Computed values

Within r2SCAN + spin-orbit coupling, monoclinic CsY(CO3)2 (C2/c) is found to have a valence spin splitting of 0.00 meV, a valence spin splitting coefficient α of 0.00 eV Å, a conduction spin splitting of 0.00 meV and a conduction spin splitting coefficient α of 0.00 eV Å.
Within r2SCAN + spin-orbit coupling, rhombohedral BaMg3(CO3)4 (R32) is found to have a valence spin splitting of 0.00 meV and a conduction spin splitting of 0.00 meV.
monoclinic C8H18N4O5 (C2) was studied in r2SCAN + spin-orbit coupling, where its valence spin splitting equals 0.00 meV and its conduction spin splitting equals 0.00 meV.
Within r2SCAN + spin-orbit coupling, monoclinic CdInICl2 (P21/m) is found to have a valence spin splitting of 0.00 meV, a valence spin splitting coefficient α of 0.00 eV Å, a conduction spin splitting of 0.00 meV and a conduction spin splitting coefficient α of 0.00 eV Å.
Within r2SCAN + spin-orbit coupling, monoclinic K2Cu2ThTe4 (C2/m) is found to have a valence spin splitting of 0.00 meV, a valence spin splitting coefficient α of 0.00 eV Å, a conduction spin splitting of 0.00 meV and a conduction spin splitting coefficient α of 0.00 eV Å.
monoclinic KBiW2O8 (C2/c) was studied in r2SCAN + spin-orbit coupling, where its valence spin splitting equals 0.00 meV, its valence spin splitting coefficient α equals 0.00 eV Å, its conduction spin splitting equals 0.00 meV and its conduction spin splitting coefficient α equals 0.00 eV Å.
Rb2HfSb2O6 (C2/m) was studied in r2SCAN + spin-orbit coupling, where its valence spin splitting equals 0.00 meV, its valence spin splitting coefficient α equals 0.00 eV Å, its conduction spin splitting equals 0.00 meV and its conduction spin splitting coefficient α equals 0.00 eV Å.
monoclinic C9H13ClO4 (P21) was studied in r2SCAN + spin-orbit coupling, where its valence spin splitting equals 0.00 meV and its conduction spin splitting equals 0.00 meV.